Relaxed structures from a DFT study of Si on C's site near the interface of SiO2 on 4H-SiC(1-100)

They can include metastable forms and reference structures, such as a clean host or a free molecule. Learned potentials proposed many of the starting structures, and made any amorphous part.

A periodic cell (C79H4O69Si113, charge +2), relaxed in r2SCAN:
265
Lattice="12.3112 0 0 0 10.0772 0 -0.1149 0.7693 25.09" pbc="T T T"
C 4.629 7.197 0.137
Si 7.63 5.151 0.158
Si 4.543 5.282 0.153
C 7.794 7.06 0.157
C 1.503 7.19 0.222
H 3.052 10.04 0.155
Si 10.757 5.13 0.321
Si 1.496 5.299 0.292
C 10.749 7.027 0.33
C 6.088 4.583 1.042
Si -0.003 2.659 1.139
Si 6.109 2.697 1.121
Si 3.042 2.792 1.107
C 9.164 4.544 1.113
Si 3.071 7.775 1.114
Si 6.172 7.789 1.051
C 6.187 9.664 1.141
Si 9.195 2.699 1.21
C 0.002 4.547 1.158
C 3.05 4.686 1.172
Si 9.224 7.788 1.197
Si 12.3 7.781 1.167
C 3.059 9.642 1.179
C 9.207 9.664 1.16
C 12.246 9.651 1.175
Si 1.513 0.208 2.022
Si 4.606 0.216 2.004
C 1.541 2.099 2.017
C 4.566 2.111 1.993
Si 7.676 0.203 2.077
Si 10.738 0.201 2.08
C 7.646 2.095 2.058
C 10.756 2.092 2.058
C 6.167 7.126 2.836
Si 6.123 5.225 2.858
Si 9.189 5.219 2.895
Si 12.291 5.211 2.928
Si 3.057 5.262 2.929
C 9.214 7.117 2.923
C 12.291 7.112 2.92
C 3.067 7.15 2.901
Si 1.523 2.719 3.799
Si 4.585 2.721 3.782
Si 7.662 2.717 3.818
Si 10.75 2.714 3.819
C 1.521 4.608 3.825
C 4.597 4.611 3.792
C 7.656 4.606 3.79
C 10.736 4.602 3.801
Si 10.756 7.749 3.816
Si 1.525 7.761 3.8
Si 4.618 7.767 3.76
Si 7.672 7.751 3.803
C 1.511 9.647 3.804
C 7.682 9.636 3.835
C 10.745 9.633 3.838
C 4.611 9.653 3.787
Si -0.021 0.199 4.704
Si 3.061 0.2 4.678
Si 6.135 0.202 4.697
Si 9.214 0.196 4.725
C -0.021 2.094 4.697
C 3.056 2.093 4.686
C 6.123 2.094 4.685
C 9.211 2.092 4.71
C 4.62 7.135 5.54
Si 1.512 5.236 5.597
Si 4.6 5.239 5.565
Si 7.667 5.238 5.573
Si 10.739 5.235 5.578
C 1.519 7.133 5.584
C 7.678 7.13 5.578
C 10.743 7.125 5.581
Si 3.085 7.755 6.431
Si 3.055 2.72 6.455
Si 6.132 2.718 6.453
Si 9.214 2.718 6.485
Si 12.278 2.719 6.467
C 3.06 4.608 6.481
C 6.127 4.606 6.458
C 9.211 4.607 6.475
C 12.273 4.607 6.484
Si 6.143 7.761 6.459
Si 9.214 7.758 6.479
Si 12.274 7.753 6.457
C -0.025 9.641 6.485
C 3.06 9.644 6.461
C 6.14 9.647 6.473
C 9.221 9.645 6.498
C 1.505 2.091 7.334
C 4.594 2.095 7.328
Si 1.516 10.29 7.34
Si 4.598 10.276 7.347
C 7.67 2.095 7.353
C 10.758 2.1 7.396
Si 7.679 10.279 7.367
Si 10.757 10.277 7.391
Si 6.128 5.242 8.224
C 3.097 7.128 8.21
C 6.152 7.133 8.232
C 12.257 7.126 8.239
Si 3.061 5.228 8.268
Si 9.21 5.242 8.254
Si 12.26 5.227 8.266
C 9.218 7.134 8.258
Si 1.529 7.818 8.953
Si 1.489 2.662 9.111
Si 4.599 2.723 9.082
Si 7.665 2.724 9.121
C 1.49 4.549 9.126
C 7.659 4.611 9.096
Si 4.634 7.754 9.136
Si 7.682 7.767 9.137
C 4.607 9.633 9.122
C 1.513 9.686 9.139
C 7.687 9.651 9.145
Si 10.751 2.721 9.186
C 4.611 4.617 9.168
C 10.731 4.62 9.212
Si 10.731 7.761 9.181
C 10.759 9.644 9.181
C 3.061 2.062 9.928
C 6.112 2.093 9.971
C 9.198 2.095 10.028
Si 3.086 10.239 10.025
Si 6.139 10.287 9.999
C -0.017 2.092 10.12
Si -0.032 10.265 10.097
Si 9.217 10.289 10.055
Si 7.642 5.25 10.842
Si 1.443 4.973 10.934
C 4.744 7.137 10.928
C 7.687 7.146 10.919
Si 4.662 5.241 10.984
Si 10.695 5.254 11.023
C 10.638 7.156 10.998
Si 1.531 7.182 11.063
Si 3.051 2.687 11.639
Si 6.071 2.71 11.725
Si 9.19 2.7 11.8
C 3.064 4.596 11.786
C 9.108 4.573 11.788
Si 6.225 7.832 11.831
C 3.14 9.648 11.849
C 6.156 9.707 11.769
C 6.212 4.573 11.864
Si 9.123 7.834 11.888
C -0.047 9.67 11.941
C 9.217 9.712 11.853
Si -0.048 2.713 11.95
C 12.222 4.598 11.961
Si 3.394 7.799 11.994
Si 11.984 7.829 12.048
C 4.535 2.145 12.635
C 1.607 2.061 12.674
C 7.599 2.137 12.651
Si 1.582 10.222 12.742
Si 4.644 10.352 12.699
Si 7.648 10.352 12.7
C 10.699 2.108 12.752
Si 10.713 10.333 12.858
O 8.697 4.976 13.149
O 3.613 6.922 13.376
Si 7.155 4.476 13.542
Si 3.042 5.395 13.498
O 11.877 7.057 13.478
O 6.399 7.517 13.452
O 8.959 7.583 13.515
Si 0.021 5.487 13.652
H 10.649 2.532 13.766
O 7.321 2.862 13.895
O 2.093 2.566 13.962
O 1.562 5.47 14.118
H 4.682 9.869 14.095
Si 3.743 2.796 14.176
O 1.744 9.675 14.247
O 7.61 9.738 14.21
O 3.962 4.41 14.401
Si 7.648 8.106 14.364
O 10.814 9.85 14.411
O 11.416 4.882 14.815
O 6.622 5.143 14.871
O 4.165 2.051 15.513
Si 1.759 8.972 15.713
O 2.783 7.711 15.779
O 7.622 7.797 15.943
Si 11.177 9.378 15.939
O 0.229 8.493 15.962
Si 11.321 4.59 16.406
Si 6.104 5.141 16.408
O 10.981 3.014 16.526
O 5.069 6.385 16.499
O 9.937 8.612 16.589
O 2.275 10.08 16.781
O 11.502 0.543 16.895
Si 3.979 7.498 16.874
Si 4.195 2.809 16.953
O 5.489 3.749 16.951
O 2.955 3.83 17.128
O 0.441 4.868 17.145
O 10.118 5.419 17.071
O 4.614 9 17.128
O 7.428 5.227 17.276
Si 8.493 8.315 17.256
Si 11.697 1.975 17.537
O 0.943 2.368 17.727
Si 3.582 10.125 17.76
Si 1.525 3.877 17.861
O 4.181 1.543 17.964
Si 8.806 5.497 18.022
O 7.775 9.613 17.959
O 3.234 7.076 18.253
O 8.673 7.107 18.354
O 11.055 2.131 18.998
O 8.921 4.337 19.167
O 3.165 9.57 19.225
O 1.774 4.295 19.395
Si 8.03 10.188 19.489
Si 3.325 7.992 19.591
O 9.609 9.78 19.598
O 7.901 1.765 19.773
O 4.815 7.762 20.163
Si 8.569 3.217 20.322
O 11.697 8.134 20.34
O 2.09 7.575 20.52
O 7.03 9.299 20.466
Si 11.283 2.14 20.598
Si 10.683 9.358 20.724
Si 1.193 4.317 20.898
O 9.892 2.757 21.148
O 0.195 3.061 21.099
O 0.376 5.715 21.091
Si 0.603 7.32 21.083
Si 6.122 8.057 21.055
O 11.542 10.689 21.084
O 6.946 6.663 21.226
O 7.769 4.149 21.427
O 2.455 4.136 21.936
O 9.667 8.957 21.917
Si 7.792 5.615 22.136
O 9.241 6.391 22.345
O 5.531 8.337 22.534
O 0.586 7.9 22.589
Si 9.367 7.865 23.019
O 2.949 8.947 23.093
Si 2.761 4.505 23.473
Si 1.418 8.797 23.621
Si 4.49 8.931 23.587
O 4.111 5.42 23.741
O 7.305 5.455 23.694
O 0.793 10.315 23.677
O 4.967 10.5 23.726
O 7.656 0.898 23.839
O 10.508 0.874 23.872
O 1.476 5.424 23.891
O 8.013 8.245 23.899
H 10.707 5.486 24.001
O 10.613 8.143 24.045
Si 6.179 1.125 24.528
Si 11.999 1.05 24.538
Si 9.081 1.215 24.57
O 2.875 3.263 24.558
O 5.973 2.733 24.733
O -0.083 2.668 24.751
O 9.088 2.834 24.798

A periodic cell (C79H4O69Si113, charge +3, net moment 1 μB), relaxed in r2SCAN:
265
Lattice="12.3112 0 0 0 10.0772 0 -0.1149 0.7693 25.09" pbc="T T T"
Si 7.628 5.137 0.149
C 7.816 7.049 0.132
C 4.636 7.198 0.138
Si 4.541 5.282 0.153
C 1.497 7.192 0.224
H 3.051 10.044 0.157
Si 10.751 5.114 0.314
Si 1.494 5.301 0.292
C 10.738 7.014 0.312
C 6.088 4.586 1.043
Si -0.005 2.662 1.141
Si 6.106 2.699 1.123
Si 3.04 2.796 1.106
C 9.161 4.544 1.115
Si 3.069 7.78 1.119
Si 6.163 7.799 1.069
C 6.188 9.668 1.144
Si 9.192 2.697 1.214
C -0.001 4.552 1.159
C 3.048 4.69 1.175
Si 9.219 7.811 1.215
Si 12.301 7.793 1.175
C 3.058 9.645 1.181
C 9.207 9.672 1.162
C 12.242 9.657 1.175
Si 1.512 0.213 2.025
Si 4.603 0.221 2.008
C 1.539 2.104 2.02
C 4.564 2.115 1.996
Si 7.673 0.21 2.084
Si 10.739 0.209 2.085
C 7.644 2.098 2.063
C 10.754 2.097 2.062
C 6.166 7.129 2.842
Si 6.121 5.227 2.86
Si 9.187 5.22 2.897
Si 12.288 5.215 2.93
Si 3.056 5.265 2.931
C 9.211 7.122 2.924
C 12.285 7.117 2.921
C 3.065 7.154 2.904
Si 1.521 2.723 3.802
Si 4.583 2.724 3.785
Si 7.66 2.721 3.822
Si 10.748 2.719 3.823
C 1.518 4.613 3.828
C 4.596 4.615 3.794
C 7.654 4.61 3.793
C 10.734 4.607 3.804
Si 1.522 7.766 3.802
Si 4.613 7.772 3.766
Si 7.668 7.757 3.811
Si 10.754 7.755 3.821
C 7.68 9.64 3.84
C 10.743 9.639 3.842
C 1.509 9.652 3.807
C 4.608 9.657 3.792
Si 3.058 0.204 4.681
Si 6.132 0.206 4.702
Si 9.212 0.202 4.73
Si 12.288 0.205 4.707
C -0.022 2.099 4.702
C 3.054 2.097 4.69
C 6.121 2.098 4.689
C 9.209 2.097 4.715
C 4.617 7.138 5.546
Si 1.511 5.24 5.599
Si 4.599 5.241 5.567
Si 7.666 5.241 5.576
Si 10.738 5.239 5.582
C 1.516 7.136 5.587
C 7.676 7.133 5.583
C 10.739 7.13 5.583
Si 3.08 7.758 6.433
Si 3.054 2.723 6.457
Si 6.13 2.721 6.456
Si 9.212 2.722 6.489
Si 12.276 2.724 6.472
C 3.059 4.611 6.484
C 6.126 4.609 6.462
C 9.21 4.612 6.479
C 12.272 4.611 6.489
Si 6.14 7.764 6.463
Si 9.212 7.763 6.481
Si 12.27 7.759 6.456
C -0.028 9.646 6.489
C 3.056 9.647 6.468
C 6.138 9.65 6.479
C 9.219 9.649 6.503
C 1.503 2.096 7.341
C 4.592 2.096 7.333
Si 1.513 10.293 7.343
C 7.668 2.098 7.359
C 10.756 2.106 7.401
Si 4.596 10.278 7.35
Si 7.677 10.283 7.371
Si 10.755 10.285 7.394
Si 6.128 5.242 8.227
C 3.093 7.129 8.218
C 6.149 7.134 8.239
C 12.251 7.13 8.24
Si 3.067 5.229 8.266
Si 9.208 5.246 8.256
Si 12.257 5.232 8.268
C 9.216 7.139 8.263
Si 1.519 7.816 8.948
Si 1.492 2.662 9.117
Si 4.6 2.72 9.086
Si 7.664 2.726 9.125
C 1.494 4.562 9.132
C 7.659 4.614 9.103
Si 4.631 7.755 9.139
Si 7.68 7.771 9.14
C 4.605 9.632 9.128
C 1.508 9.685 9.149
Si 10.749 2.728 9.189
C 4.612 4.615 9.173
C 10.73 4.627 9.217
Si 10.727 7.771 9.182
C 7.686 9.654 9.151
C 10.757 9.653 9.187
C 3.061 2.058 9.936
C 6.111 2.092 9.978
C 9.197 2.102 10.034
Si 3.083 10.234 10.026
Si 6.138 10.287 10.004
C -0.016 2.103 10.126
Si -0.037 10.275 10.104
Si 9.215 10.297 10.061
Si 7.643 5.251 10.847
Si 1.478 4.954 10.935
C 4.739 7.128 10.933
C 7.688 7.147 10.922
Si 4.671 5.23 10.987
Si 10.697 5.268 11.023
C 10.641 7.167 11.002
Si 1.524 7.209 11.077
Si 3.058 2.676 11.648
Si 6.072 2.703 11.733
Si 9.191 2.709 11.804
C 3.074 4.59 11.796
C 9.111 4.582 11.799
Si 6.229 7.832 11.844
C 6.152 9.703 11.776
C 6.216 4.569 11.872
Si 9.12 7.848 11.9
C 3.12 9.626 11.851
C 9.218 9.724 11.862
Si -0.036 2.726 11.951
C 12.238 4.637 11.96
Si 3.417 7.781 12.031
C 12.255 9.688 11.951
Si 11.971 7.858 12.066
C 4.532 2.127 12.645
C 1.61 2.064 12.683
C 7.603 2.139 12.661
Si 4.643 10.334 12.711
Si 7.646 10.354 12.712
C 10.705 2.136 12.759
Si 1.573 10.228 12.759
Si 10.71 10.356 12.873
O 8.697 4.98 13.155
O 3.63 6.904 13.399
Si 3.05 5.377 13.518
O 11.889 7.076 13.489
O 6.401 7.513 13.458
O 8.959 7.587 13.522
Si 7.156 4.479 13.556
Si 0.026 5.505 13.669
H 10.65 2.56 13.772
O 7.32 2.863 13.901
O 2.092 2.571 13.968
O 1.568 5.473 14.126
H 4.671 9.842 14.103
Si 3.744 2.778 14.194
O 7.604 9.736 14.218
O 1.746 9.678 14.258
O 3.972 4.392 14.409
Si 7.647 8.104 14.378
O 10.812 9.868 14.42
O 11.413 4.89 14.814
O 6.619 5.145 14.88
O 4.164 2.034 15.528
Si 1.754 8.974 15.729
O 2.777 7.713 15.787
O 7.617 7.791 15.952
O 0.221 8.498 15.962
Si 11.171 9.385 15.95
Si 11.319 4.59 16.409
Si 6.098 5.141 16.421
O 10.984 3.013 16.517
O 5.059 6.382 16.504
O 9.928 8.614 16.584
O 2.269 10.082 16.794
O 11.497 0.543 16.91
Si 3.972 7.497 16.887
Si 4.193 2.804 16.968
O 5.486 3.744 16.953
O 2.952 3.827 17.128
O 0.44 4.87 17.14
O 10.111 5.415 17.068
O 4.606 8.998 17.14
O 7.422 5.231 17.286
Si 8.491 8.313 17.264
Si 11.693 1.981 17.542
O 0.938 2.371 17.734
Si 3.576 10.124 17.776
Si 1.522 3.88 17.864
O 4.176 1.541 17.981
Si 8.805 5.495 18.027
O 7.768 9.609 17.96
O 3.225 7.074 18.265
O 8.677 7.105 18.36
O 11.044 2.144 18.999
O 8.921 4.336 19.17
O 3.156 9.568 19.239
O 1.767 4.305 19.396
Si 8.027 10.188 19.487
Si 3.318 7.99 19.602
O 9.607 9.779 19.592
O 7.898 1.762 19.77
O 4.81 7.763 20.173
Si 8.566 3.21 20.319
O 11.699 8.135 20.336
O 2.09 7.573 20.541
O 7.033 9.297 20.47
Si 11.278 2.146 20.599
Si 10.688 9.362 20.711
Si 1.188 4.32 20.899
O 0.19 3.064 21.102
O 0.369 5.717 21.101
Si 0.598 7.32 21.088
Si 6.122 8.058 21.055
O 11.541 10.692 21.078
O 9.885 2.754 21.153
O 6.946 6.664 21.227
O 7.757 4.139 21.423
O 2.452 4.138 21.936
O 9.675 8.955 21.911
Si 7.782 5.602 22.126
O 9.237 6.378 22.341
O 5.543 8.34 22.542
O 0.567 7.906 22.596
Si 9.365 7.853 22.99
O 2.95 8.939 23.096
Si 2.76 4.507 23.47
Si 1.416 8.8 23.617
Si 4.492 8.933 23.584
O 4.109 5.422 23.743
O 7.302 5.448 23.688
O 0.795 10.319 23.681
O 4.962 10.502 23.73
O 7.655 0.895 23.842
O 10.508 0.874 23.874
O 1.475 5.428 23.892
O 8.026 8.248 23.906
H 10.703 5.474 23.993
O 10.582 8.152 24.057
Si 6.177 1.129 24.526
Si 11.999 1.057 24.536
Si 9.08 1.221 24.566
O 2.872 3.267 24.56
O 5.974 2.736 24.736
O -0.086 2.674 24.753
O 9.085 2.838 24.801

A periodic cell (C79H4O69Si113, charge +1, net moment 1 μB), relaxed in HSE06:
265
Lattice="12.3112 0 0 0 10.0772 0 -0.1149 0.7693 25.09" pbc="T T T"
Si 7.629 5.17 0.188
Si 4.536 5.285 0.177
C 7.769 7.075 0.196
C 1.5 7.189 0.244
C 4.614 7.198 0.157
H 3.045 10.035 0.177
Si 1.488 5.299 0.319
Si 10.756 5.149 0.357
C 10.748 7.041 0.367
Si 6.175 7.776 1.048
Si 6.104 2.697 1.141
Si 3.036 2.791 1.127
C 9.158 4.546 1.133
C 6.082 4.581 1.057
Si 3.066 7.768 1.127
Si 9.192 2.702 1.23
Si 12.303 2.655 1.161
C -0.003 4.541 1.18
C 3.043 4.684 1.19
Si 9.219 7.762 1.194
Si 12.287 7.765 1.178
C 3.052 9.636 1.201
C 12.242 9.644 1.2
C 6.176 9.66 1.165
C 9.199 9.658 1.186
Si 1.507 0.201 2.038
Si 4.602 0.21 2.018
C 1.537 2.093 2.034
C 4.559 2.107 2.007
Si 7.672 0.196 2.09
Si 10.729 0.192 2.094
C 7.64 2.091 2.072
C 10.75 2.086 2.074
C 6.159 7.122 2.847
Si 6.118 5.223 2.869
Si 9.185 5.218 2.91
Si 12.289 5.207 2.944
Si 3.053 5.258 2.945
C 3.062 7.145 2.916
C 9.211 7.113 2.943
C 12.29 7.107 2.939
Si 1.52 2.714 3.809
Si 4.579 2.716 3.791
Si 7.658 2.713 3.826
Si 10.746 2.71 3.828
C 1.518 4.603 3.84
C 4.593 4.606 3.803
C 7.65 4.601 3.801
C 10.733 4.597 3.813
Si 7.67 7.742 3.802
Si 10.748 7.739 3.818
Si 1.519 7.754 3.808
Si 4.617 7.76 3.764
C 1.506 9.642 3.82
C 4.604 9.648 3.802
C 7.675 9.63 3.848
C 10.74 9.627 3.852
Si 3.056 0.193 4.684
Si 6.131 0.195 4.701
Si 9.209 0.19 4.727
Si 12.284 0.193 4.709
C 3.051 2.087 4.694
C 6.118 2.088 4.69
C 9.206 2.087 4.717
C 12.287 2.089 4.705
C 4.615 7.13 5.548
Si 1.51 5.233 5.604
Si 4.597 5.235 5.569
Si 7.663 5.234 5.576
Si 10.737 5.232 5.582
C 1.515 7.128 5.596
C 7.672 7.126 5.583
C 10.739 7.121 5.587
Si 3.081 7.748 6.434
Si 3.052 2.714 6.455
Si 6.128 2.713 6.451
Si 9.211 2.715 6.484
Si 12.275 2.716 6.468
C 3.058 4.602 6.486
C 6.124 4.601 6.46
C 9.208 4.604 6.477
C 12.271 4.603 6.491
Si 12.266 7.749 6.457
Si 6.14 7.754 6.457
Si 9.21 7.753 6.475
C -0.03 9.637 6.49
C 3.053 9.638 6.47
C 6.135 9.642 6.478
C 9.217 9.641 6.502
C 1.501 2.087 7.336
C 4.59 2.087 7.325
Si 1.51 10.283 7.341
Si 4.593 10.269 7.344
C 7.666 2.09 7.351
C 10.755 2.098 7.395
Si 7.675 10.275 7.362
Si 10.753 10.276 7.389
Si 6.128 5.237 8.22
Si 9.208 5.241 8.249
C 3.092 7.121 8.216
C 6.148 7.127 8.232
C 12.248 7.123 8.238
Si 3.067 5.224 8.262
Si 12.255 5.227 8.265
C 9.214 7.132 8.255
Si 1.517 7.803 8.941
Si 1.49 2.654 9.105
Si 4.599 2.713 9.072
Si 7.664 2.721 9.112
C 1.493 4.554 9.123
C 7.658 4.608 9.089
Si 4.633 7.744 9.131
Si 7.679 7.762 9.13
C 4.603 9.623 9.118
C 7.684 9.648 9.14
C 1.502 9.674 9.143
Si 10.749 2.723 9.178
C 4.612 4.608 9.164
C 10.729 4.621 9.21
Si 10.723 7.762 9.176
C 10.755 9.646 9.178
C 3.06 2.045 9.917
C 6.11 2.085 9.958
C 9.196 2.097 10.017
Si 3.08 10.221 10.012
Si 6.136 10.28 9.986
Si 9.214 10.291 10.046
C -0.018 2.097 10.112
Si -0.041 10.267 10.098
Si 7.649 5.25 10.831
Si 1.484 4.938 10.924
C 4.753 7.121 10.92
C 7.687 7.147 10.91
Si 4.677 5.226 10.972
Si 10.694 5.27 11.011
C 10.626 7.165 10.99
Si 1.519 7.209 11.073
Si 3.061 2.664 11.624
Si 6.077 2.696 11.709
Si 9.191 2.71 11.783
C 3.076 4.573 11.772
C 6.216 4.561 11.848
C 9.11 4.581 11.78
Si 6.235 7.826 11.814
C 3.115 9.608 11.831
C 6.15 9.7 11.754
C 9.214 9.725 11.844
Si -0.036 2.72 11.934
C 12.239 4.636 11.943
Si 9.122 7.844 11.866
C 12.238 9.69 11.944
Si 3.42 7.75 11.989
Si 11.978 7.845 12.026
C 4.532 2.117 12.619
C 7.601 2.141 12.636
C 1.611 2.055 12.659
C 10.7 2.138 12.739
Si 1.57 10.217 12.725
Si 4.638 10.324 12.676
Si 7.648 10.357 12.675
Si 10.714 10.36 12.844
O 8.694 4.97 13.129
O 3.638 6.888 13.371
O 6.406 7.529 13.439
Si 7.156 4.469 13.517
Si 3.048 5.37 13.479
O 11.877 7.072 13.463
O 8.957 7.597 13.495
Si 0.029 5.514 13.643
H 10.635 2.57 13.745
O 2.095 2.564 13.93
O 7.322 2.858 13.868
O 1.571 5.477 14.095
H 4.674 9.844 14.071
Si 3.739 2.776 14.154
O 1.751 9.69 14.237
O 7.603 9.752 14.188
Si 7.654 8.125 14.342
O 3.958 4.386 14.385
O 10.807 9.881 14.404
O 11.444 4.909 14.822
O 6.605 5.135 14.839
O 4.157 2.051 15.502
Si 1.764 8.99 15.701
O 2.783 7.727 15.771
O 7.638 7.832 15.924
O 0.231 8.524 15.95
Si 11.177 9.407 15.924
Si 11.343 4.605 16.41
Si 6.105 5.146 16.377
O 11.002 3.033 16.522
O 5.072 6.391 16.481
O 9.945 8.645 16.592
O 2.29 10.089 16.771
O 11.513 0.569 16.878
Si 4.203 2.812 16.938
O 5.49 3.759 16.931
Si 3.985 7.508 16.857
O 2.961 3.822 17.139
O 10.135 5.419 17.082
O 4.625 9.005 17.101
O 0.457 4.874 17.16
O 7.442 5.233 17.223
Si 8.499 8.336 17.246
Si 11.703 1.99 17.537
O 0.944 2.379 17.744
Si 3.602 10.129 17.741
O 4.207 1.543 17.943
Si 1.536 3.881 17.878
Si 8.802 5.502 18.002
O 7.785 9.622 17.972
O 3.252 7.092 18.24
O 8.668 7.11 18.322
O 11.052 2.131 18.992
O 8.88 4.346 19.148
O 3.195 9.582 19.206
O 1.793 4.298 19.408
Si 8.02 10.197 19.509
Si 3.337 8.004 19.579
O 9.592 9.786 19.634
O 7.889 1.778 19.787
O 4.818 7.762 20.158
Si 8.549 3.241 20.325
O 11.699 8.165 20.366
O 2.084 7.608 20.485
O 7.009 9.311 20.469
Si 11.272 2.161 20.593
Si 10.669 9.373 20.763
Si 1.197 4.334 20.908
O 9.886 2.794 21.126
O 0.183 3.087 21.08
O 0.394 5.74 21.075
Si 0.612 7.346 21.086
Si 6.109 8.067 21.074
O 11.519 10.717 21.094
O 6.933 6.679 21.254
O 7.768 4.182 21.43
O 9.665 8.962 21.95
O 2.44 4.145 21.961
Si 7.793 5.641 22.168
O 9.234 6.414 22.365
O 5.489 8.356 22.531
O 0.626 7.902 22.589
Si 9.368 7.88 23.074
O 2.939 8.981 23.129
Si 2.751 4.512 23.503
Si 4.477 8.941 23.617
O 7.309 5.465 23.72
Si 1.412 8.801 23.652
O 0.771 10.309 23.7
O 4.098 5.422 23.764
O 4.972 10.502 23.75
O 7.652 0.905 23.871
O 10.498 0.875 23.907
O 1.466 5.423 23.918
O 7.998 8.236 23.914
H 10.695 5.498 24.039
O 10.641 8.115 24.054
Si 11.986 1.043 24.572
Si 6.178 1.124 24.56
Si 9.074 1.213 24.609
O 2.866 3.267 24.577
O -0.088 2.659 24.777
O 5.966 2.731 24.756
O 9.085 2.832 24.823
